NaMgVF6 (P-31c) by PBE+U → net spin moment 0.22 Bohr magnetons per atom
CoWAs (P4/nmm) by r2SCAN → net spin moment 0.02 Bohr magnetons per atom
GdVO4 (I41/amd) by PBE+U → net spin moment 1.17 Bohr magnetons per atom
FeCoYO4 (P-1) by PBE+U → net spin moment 0.00 Bohr magnetons per atom
Mn4Ni3CaO12 (Im-3) by PBE+U → net spin moment 0.30 Bohr magnetons per atom
TiNi4SiO8 (F-43m) by LDA → net spin moment 0.57 Bohr magnetons per atom
Ba2TiRuO6 (Fm-3m) by r2SCAN → net spin moment 0.20 Bohr magnetons per atom
TiSiGeNbO8 (I-4m2) by PBEsol → net spin moment 0.08 Bohr magnetons per atom